Computed values

1. amorphous In-Ga-Zn-O (In:Ga:Zn = 1:3:2), O atom (neighbours Ga at 1.87 Å (which has 4 O), In at 2.14 Å (4 O), In at 2.15 Å (5 O); 3.89 Å from the defect) at interstitial H (charge -1; as H on metal; nearest metals In at 1.8 Å, In at 2.3 Å, Ga at 2.4 Å, Ga at 2.7 Å and Ga at 3.1 Å): r²SCAN (remark: such values missed their lab check; a learned potential made the glass; usually not the lowest form at this charge; includes a lasting rearrangement of the glass) ¹⁷O C_Q 5.18 MHz, quadrupolar asymmetry parameter ηQ 0.25
2. AlSb (aluminum antimonide) (F-43m), Al-site Fe at the 30° Sb-core Shockley partial, Burgers vector 1/6⟨112⟩, line along ⟨110⟩, glide plane (111), core structure: glide set, with its core atoms paired along the line, one defect per 17.5 Å of line: r²SCAN (remark: this method missed its lab check in Si; includes the potential of a charged line, which depends on the cell) Eb to the dislocation (q = -1, Eb > 0 attractive) 0.50 eV
3. CH3CHC adsorbed on Ti5Si3(0001) exposing both Si and Ti atoms: optB88-vdW//rev-vdW-DF2 (remark: the same calculation in rev-vdW-DF2 missed its lab check; the program warned about an electronic state) formation energy ΔEf with respect to gaseous CH4 and H2 1.71 eV
4. zircon-type hafnium orthosilicate, oxygen monovacancy paired with an aluminum-on-silicon substitution, ground-state structure at each charge state q: DD-r2SCAN (remark: the pair may not be bound; not checked against measurements) (0/-1) defect level above the top of the valence band 5.02 eV, pressure coefficient of ε(0/-1) − EV -4 meV/GPa, ∂(E_CBM − ε(0/-1))/∂P 28 meV/GPa
5. amorphous In-Ga-Zn-O (In:Ga:Zn = 3:2:1), O atom (bonded to 1 In and 2 Ga at 1.91 to 2.26 Å), quenched sample no. 8, free of defects: LAK on r2SCAN geometries (remark: such values missed their lab check; a learned potential made the glass) ¹⁷O C_Q 5.38 MHz
6. gas-phase dissociative electron attachment e⁻ + AsMe2(OSiMe3) → AsMe(OSiMe3)⁻ + CH3: CCSD(T)//ωB97X-D3(BJ) (remark: not checked against measurements) thermodynamic threshold (T = 0 K) 1.77 eV
7. an O vacancy near the interface of nitrided SiO2 on Si(001), 4.0 Å into the amorphous SiO2 from interface 1, at a site bonded to 2 Si: TASK (remark: one site in one model; one charge is only metastable; the same calculation in HSE06 missed its lab check) +2/+1 trap level above the silicon valence band edge -0.40 eV, +2/0 trap level above the silicon valence band edge -1.17 eV, +1/0 trap level above the silicon valence band edge -1.94 eV
8. β-Si3N4(0001) functionalized with 6.0 NH2 and 6.0 NH per square nanometer, reaction N-WF3(NH2)2* + NH3 → N-WF2(NH2)3* + HF (co-reactant's ligand exchange; following N-H* + WF6 → N-WF5* + HF and then N-WF5* + NH3 → N-WF4(NH2)* + HF and then N-WF4(NH2)* + NH3 → N-WF3(NH2)2* + HF; the grafted W is bonded to one N of the surface; one surface proton has also moved), periodic cell with a 1.50 nm² cross section: RPBE//r2SCAN+rVV10 (remark: r2SCAN+rVV10 missed its lab check on barriers; a higher saddle may lie on the way) ΔETS (vs. separated reactants) 0.72 eV, backward barrier from an intermediate 0.71 eV
9. AlN (wurtzite), Sr content 8.33% and Hf content 8.33% of cation sites, zero external stress, single Al40Sr4Hf4N48 SQS cell, lowest-lying free (unconstrained) switching path found, 48-f.u. cell: HSE06 on r2SCAN+rVV10 geometries (remark: not checked against measurements) switching barrier Eb 71.8 meV per formula unit
10. zinc blende ZnS with Mg on 8.33% of the cation sites, stress-free, one quasi-random Zn44Mg4S48 cell: r²SCAN (remark: not checked against measurements) unit-cell parameter a 5.413 angstrom
11. gaseous PtBr, name: platinum monobromide: r2SCAN-D4//ωB97X-D3(BJ) (remark: not checked against measurements; includes a large, rough spin-orbit shift; this method's vertical and adiabatic electronic energies are in an impossible order, so at least one is poor) electron affinity E(optimized neutral) − E(optimized anion) 2.35 eV
12. Si3H8* + F* → SiH3SiH2SiH2* + HF* reaction on the (131) facet of C54-phase TiSi2 (Si/Ti-terminated, a < b < c): RPBE//rev-vdW-DF2 (remark: only an estimate, as no saddle converged; further bonds break past the saddle) activation barrier with respect to the separately adsorbed reactants 1.91 eV
13. P diffusion along the coincidence interface of Ir(111) with Si-terminated 3C-SiC(111), matched at 4:3 surface cells, rotated by 30°, SiC strained by 1.9% and 1.9%: RPBE (remark: the same calculation in r2SCAN missed its lab check; an idealized interface) energy barrier for migration along [-101] of the pair formed by P on an Ir site and an Ir vacancy 1.90 eV, energy barrier for migration along [1-21] of the pair formed by P on an Ir site and an Ir vacancy 1.90 eV, Em^[-101] (P interstitial/interstitialcy) 1.34 eV, Em^[1-21] (P interstitial/interstitialcy) 1.34 eV
14. the aqueous equilibrium [Y(H2O)8]³⁺ + C2H6O7P2²⁻ ⇌ [Y(C2H6O7P2)(H2O)7]⁺ + H2O, ligand, in any protonation state: 1-hydroxyethane-1,1-diphosphonate: ωB97M-V/SMD//B3LYP-D4 with no outer waters (remark: this method missed its lab check; the method's mean absolute error on like measurements is 9.3 log units) decadic logarithm of the complexation constant at 25 °C 14.9, standard reaction Gibbs energy at 25 °C -85.2 kJ/mol
15. TiB2 (titanium diboride) (P6/mmm), Cd in solid solution, rich limits from the elemental reference phases or the onset of spontaneous vacancy formation, neglecting secondary compound phases: r²SCAN (remark: this method missed its lab check; may not be converged with the cell's size; this route is in doubt) Q (V_Ti mechanism, equilibrium, Ti-rich, from the most stable site) 10.78 eV, B-rich equilibrium activation enthalpy of diffusion via V_Ti, with its most stable site as the zero of energy 7.21 eV
16. isolated Sn atom on the clean (10-10) surface of wurtzite-phase ZnO, not reacted with the substrate: HSE06+D3(BJ)//r2SCAN+rVV10 (remark: the same calculation in r2SCAN+rVV10 missed its lab check; rests on an intact structure that is metastable against reacting with the surface) −E_ads, relative to the free atom (positive for stable adsorption) 2.29 eV
17. SiO2(10-10) (α-quartz) hydroxylated with 7.6 vicinal silanols per nm², Cl atom (bonded to Al; accepting an H bond from O) of intact adsorbed AlMe2Cl, 0.76 nm⁻² coverage: r2SCAN ΔSCF on r2SCAN+rVV10 geometries (remark: not checked against measurements) ΔEB(Cl 2p3/2) relative to gaseous Me2AlCl, Cl bonded to Al -0.95 eV, initial-state part of the Cl 2p3/2 shift (relative to Cl bonded to Al in gaseous AlMe2Cl) -0.16 eV, final-state (screening) part of the Cl 2p3/2 shift (relative to Cl bonded to Al in gaseous AlMe2Cl) -0.79 eV
18. exchange reaction RuF5(g) + SiH2I2(g) → RuF4I(g) + SiH2FI(g): ωB97M-V//ωB97X-D3(BJ) (remark: not checked against measurements) heat of reaction ΔH at 298 K -169.8 kJ/mol, reaction free energy ΔG at 100 °C and 1 bar -171.7 kJ/mol, reaction free energy ΔG at 200 °C and 1 bar -172.3 kJ/mol, reaction free energy ΔG at 300 °C and 1 bar -172.8 kJ/mol, reaction free energy ΔG at 400 °C and 1 bar -173.3 kJ/mol
19. hexagonal lanthanum(III) oxide, copper-on-lanthanum substitution, charge -1, spin 1/2, about Cs symmetry, nucleus: La with 7 O at 2.36 to 2.82 Å, 4.03 Å from the atom with the most spin, mean of 2 alike: PBEsol on HSE06 geometries spin density integrated over the atom's Voronoi cell 0.005 electrons
20. gaseous CoCp(CO)(py)⁺, doublet, cation of: carbonyl(cyclopentadienyl)(pyridine)cobalt: r2SCAN-D4//ωB97X-D3(BJ) electronic energy difference E(quartet) − E(doublet) 1.07 eV
21. 4-atom Ni cluster on the bare, p(2×2)-reconstructed Si(100) surface with buckled dimers, lowest-lying isomer found, unreacted with the support: HSE06+D3(BJ)//r2SCAN+rVV10 (remark: the same calculation in r2SCAN+rVV10 missed its lab check; may include a change of the surface itself; an atom lies within the surface; the lowest form lies wholly beneath the top layer; rests on an intact structure that is metastable against reacting with the surface; the flat form may be barely stable, or a saddle; the flat form isn't level) cluster binding energy per atom vs. separated adatoms on the surface (positive = bound) -0.34 eV
22. loss of one Cl atom from adsorbed RhCl(CO)2 to the Rh(111) surface, leaving Rh(CO)2* and Cl*, at a zinc precoverage of 15.9 atoms per nm², simulation cell of 1.01 nm² in the surface plane: harmonic transition-state theory on RPBE//rev-vdW-DF2 (remark: may be too fast, as any rise to the separated fragments isn't counted) log10 of the reactive sticking probability at 300 °C 0.0
23. Si–Si bond of the Si cluster SiF3–SiH3 oxidized by aqueous H2O2 in the presence of F⁻, 3 additional explicit water molecules, 1 M preassociated etchant, stepwise oxidation: LC-ωPBE-D3(BJ)/SMD//B3LYP-D4 (remark: this method missed its lab check) Gibbs free energy of activation ΔG‡ at 25 °C for the greatest climb from the reactants or any previously reached minimum 80.2 kJ/mol, log10(k_Eyring/s⁻¹) per bond at 25 °C with 1 mol/L pre-associated etchant -1.3
24. C (carbon) (Fd-3m), substitutional oxygen impurity paired with a substitutional beryllium impurity, charge +1, spin 1/2, about Cs symmetry, nucleus: Be with 3 C at 1.63 to 1.75 Å and 1 O at 1.64 Å, part of the defect, 1.75 Å from the atom with the most spin: HSE spin-up minus spin-down p occupation in the atom's PAW sphere 0.097 electrons
25. Ge (germanium), oxygen interstitial paired with a substitutional silicon impurity, at the measured lattice, charge 0, Cs symmetry, local vibrational mode: the 4th highest of 4, an asymmetric Ge-Si-Ge stretch: r²SCAN isotopic shift Δν in the harmonic approximation (³⁰Si relative to ²⁸Si at the Si atom of the defect) -10.8 cm-1
26. Mo (molybdenum) (Im-3m), Fe substituting for Mo at a ⟨100⟩ edge dislocation, b = ⟨100⟩, line direction ⟨011⟩, slip plane (011), defect spacing of 8.9 Å along the line: GGA-PBEsol nearest-neighbor distance of Fe at the dislocation core 2.42 angstrom, Löwdin charge on Fe at the dislocation core 0.31 e, distance of the lowest-energy site from the dislocation core centre 1.8 angstrom, excess Voronoi volume of the lowest-energy site, evaluated in the undecorated dislocation core -6.2 %
27. the gas-phase ligand exchange RhF6 + Al(C2H5)3 → Rh(C2H5)F5 + Al(C2H5)2F: CCSD(T)//ωB97X-D3(BJ) (remark: not checked against measurements; a species has a lower, rearranged form; a species is a high-lying quartet, not what would really form) heat of reaction ΔH at 298 K -342.5 kJ/mol
28. bare Au(111), ordered monolayer of the sulfonic acid C12H26O3S (R-SO3H → RSO3* + ½ H2, R = dodecyl): BEEF-vdW on rev-vdW-DF2 geometries (remark: not checked against measurements; without the herringbone reconstruction; a small difference, which magnifies errors) ΔE per added molecule (3.43 → 3.92 molecules/nm², ΔE < 0 favorable) 0.3 eV, ΔE per added molecule (3.92 → 4.58 molecules/nm², ΔE < 0 favorable) -1.0 eV
29. Sn-for-W substitution in amorphous W50Si20N30, unweighted average over sites: PBEsol on r2SCAN geometries (remark: not checked against measurements; a learned potential made the glass; only 1 site gave a value; sites were chosen for an easy hop of the host's atom) binding energy of the solute–V_W pair at neighbouring sites (positive = bound) 0.59 eV, ΔE‡ for the hop into a neighboring W vacancy 0.62 eV, difference in vacancy-mediated diffusion activation energy from W self-diffusion, taken as barrier difference less vacancy binding energy -1.89 eV
30. monoclinic ZrO2 (P21/c), Ga on Zr's site next to interstitial F, in its lowest form at each charge: r²SCAN (remark: not checked against measurements) Ω_rel at q = 0 5.9 Å³, strain derivative of the formation energy in charge state 0 under tensile biaxial strain in the (001) plane 166 meV/%, slope of defect formation energy vs. axial tensile strain, uniaxial stress in the [100] direction, q = 0 -32 meV/%
31. ordered Hf0.5Zr0.5O2 (Pc), silver-on-hafnium substitution, polar orthorhombic phase, Hf and Zr in alternate (001) planes, charge -2, spin 1/2, about C1 symmetry, nucleus: Zr with 7 O at 2.05 to 2.24 Å, 3.44 Å from the atom with the most spin: HSE (remark: hardly checked against measurements for such a metal; the isotropic part lacks core polarization) ⁹¹Zr anisotropic hyperfine coupling constant b (A∥ = a + 2b) -0.28 MHz
32. amorphous indium-gallium oxide (2:1 In:Ga), O atom (of a hydroxyl; neighbours Ga at 2.18 Å (which has 6 O), In at 2.22 Å (5 O), In at 2.45 Å (6 O); H at 0.967 Å; 0.97 Å from the defect) at an O vacancy holding two H (charge +2; as one H on metal and a hydroxyl; the missing O was bonded to 2 In and 1 Ga; nearest metals Ga at 1.9 Å, In at 2.2 Å, In at 2.2 Å, In at 3.4 Å and In at 3.7 Å): HSE06 ΔSCF on r2SCAN geometries (remark: a learned potential made the glass; without the cell's charged background, about 0.2 eV higher per unit of positive charge) O 1s BE shift vs. mean O BE of the defect-free film 1.77 eV